DFT results

DFT (PBEsol) gives C15 Al2Sc (Fd-3m) (geometry optimized at the r²SCAN level) a ρλ at constant λ of 13.9 ×10⁻¹⁶ Ω m².
HSE06 on r²SCAN+rVV10 geometries predicts that polar orthorhombic (Pca21) HfO2 with Mg on 3.12% of the cation sites and compensating vacancies on 1.56% of the O sites ((001) film at +1% biaxial strain, one quasi-random Hf31MgO63 cell, lowest unconstrained path found for polarization reversal in 32 formula units) has a computed E_gap (at the transition state) of 5.7 eV.
r²SCAN+rVV10//rev-vdW-DF2 gives CH3CCHCCH* → CH2CCHCCH* + H* on Al/Co-terminated CoAl(110) (remark: the same calculation in rev-vdW-DF2 missed its lab check; the slab's lower magnetic state isn't used) an activation barrier relative to the adsorbed reactant of 0.74 eV.
rev-vdW-DF2 predicts that the reaction MoCpN* → MoN* + (Cp)* on Mo/N-terminated β-Mo2N(001) (remark: this method missed its lab check; DFT didn't follow the whole path) has an activation barrier relative to the adsorbed reactant of 0.95 eV.
ωB97X-D3(BJ) gives gaseous CFBr⁺ (doublet, cation of: bromofluoromethylene) a stockholder (Hirshfeld) charge on C of 0.33 e, a stockholder (Hirshfeld) charge on F of 0.16 e, a stockholder (Hirshfeld) charge on Br of 0.51 e, a spin population (Hirshfeld) of the carbon atom of 0.66, a spin population (Hirshfeld) of the fluorine atom of 0.12 and a spin population (Hirshfeld) of the bromine atom of 0.22.
HSE06 hybrid DFT predicts that an O vacancy near the interface of amorphous HfO2 on amorphous InGaZnO4 (0.8 Å into the amorphous HfO2 from interface 1, at a site bonded to 1 Ga + 2 Hf + 1 Zn) (remark: one site in one model) has a net magnetic moment (spin only) in charge state 0 of 0.00 μ_B and a smallest Ga-Zn spacing across the vacancy for defect charge 0 of 2.45 angstrom.
HSE06 hybrid DFT gives a Ni dopant on a Hf site (Ni_Hf) in monoclinic HfO2 (P21/c) (charge -1, spin 1/2, about C1 symmetry, nucleus: O with 1 Ni at 1.86 Å and 2 Hf at 2.05 to 2.06 Å, 1.86 Å from the atom with the most spin) (remark: the ground state is unsure) a smallest-magnitude principal value of the ¹⁷O hyperfine tensor of 7.93 MHz, a ¹⁷O principal hyperfine coupling constant (middle by magnitude) of -15.2 MHz, a ¹⁷O HFC principal value A_ii (greatest in magnitude) of -15.5 MHz and a core-polarisation term of the isotropic ¹⁷O HFCC of -8.21 MHz.
DFT (PBEsol) gives a single Rh adatom at a B-type step on Rh(111) with Ta in every other edge site (remark: the same calculation in r2SCAN+rVV10 missed its lab check on metal adatoms; the added element's arrangement is assumed) an adatom binding energy at the foot of the step, relative to the free atom (negative if bound) of -6.331 eV.
optB88-vdW//rev-vdW-DF2 gives the dissociation of adsorbed cyclo[CH2CH2CHCHCH] into adsorbed CpH and H on the Co/Si-terminated CoSi(100) surface (remark: the same calculation in rev-vdW-DF2 missed its lab check) an activation barrier relative to the adsorbed reactant of 1.07 eV.
r2SCAN meta-GGA predicts that Ti:Hf0.5Zr0.5O2 in the non-polar Pbcn phase, 6.25% Ti on cation sites (fully relaxed Hf15Zr15Ti2O64 supercell, one special quasi-random structure) (remark: not checked against measurements) has an energy difference from the polar Pca2_1 phase, E − E(Pca2_1) of 25.0 meV per formula unit.
r²SCAN-D4/SMD//B3LYP-D4 predicts that the reaction of the F⁻ anion with the silicon nitride model compound Si(NH2)2F-NHSiH3 to break the Si–N bond under aqueous conditions (2 additional explicit water molecules, 1 M etchant, associative mechanism, second alternative to the lowest pathway found) (remark: this method missed its lab check; ωB97M-V's Si-N barriers are far below those from measured etch rates) has a Gibbs energy of activation at 25 °C taken as the largest increase from the reactants or any preceding minimum of 78.4 kJ mol⁻¹.
r²SCAN+rVV10//rev-vdW-DF2 predicts that the RhCl(CO)* → RhCl* + CO* reaction on silicon-terminated MnP-type RhSi(011) (axes b < a < c) (remark: the same calculation in rev-vdW-DF2 missed its lab check; the barrier may be far too high, as the path may not begin at the reactant's lowest pose) has an activation barrier relative to the adsorbed reactant of 1.00 eV.
one-shot HSE06 on r²SCAN+rVV10 orbitals and geometries gives a Pca2_1 ZrO2 (101) slab in vacuum (8 cation layers) (polar axis ∥ c, double-sided NH3 adsorption at 1 per 37 Å² per face) (remark: not checked against measurements; it may have no barrier to the lower form; sensitive to the arrangement of H; only metastable; the k-mesh can miss a band edge) a bulk-based EA of the positively polarized surface of 1.25 eV and an electron affinity of the P− face measured from the bulk E_C of 2.52 eV.
rev-vdW-DF2 predicts that the reaction cyclo[CCCHCHCH]* → CCHCHCHC* on Mo(110) precovered with 10.7 O per nm² (A = 1.12 nm²) (remark: the layer has a lower arrangement that the search missed; the barrier may be far too high, as the path may not begin at the reactant's lowest pose; the layer rearranges into a higher form than its reference, and a lower one may exist) has a C···C distance in the TS, breaking bond of 2.13 angstrom, an imaginary frequency of the transition state (magnitude, rigid slab) of 215 1/cm, a net Bader charge of the adsorbate at the transition state of -1.17 e and a ΔZPE‡ (forward) of -0.08 eV.
HSE06 hybrid DFT gives a complex of a Ge vacancy and a Si dopant on a Ge site (V_Ge–Si_Ge) in rutile GeO2 (most stable configuration of each charge state) (remark: the supercell may bias an open shell's anisotropy; not checked against measurements) a lowest principal value of the defect elastic dipole, q = -3, Fermi energy at the valence-band maximum (expansion positive) of -3.5 eV, an intermediate principal value of the elastic dipole tensor (positive = expansive) for charge state -3, Fermi level at the VBM of 7.2 eV and a maximum principal elastic dipole, charge -3, E_F − E_VBM = 0 (positive for expansion) of 9.5 eV.
HSE06 (partly with r²SCAN force constants) + T-matrix and Boltzmann transport gives a Se dopant on an As site (Se_As) in cubic BAs (defect charge +1, carrier-phonon scattering not included) (remark: the same calculation in r2SCAN missed its lab check on dopants that give free carriers) a defect density threshold for 10% suppression of κ_ph at T = 300 K of 9.4e+18 cm^-3 and a defect density threshold for 50% suppression of κ_ph at T = 300 K of 1.1e+20 cm^-3.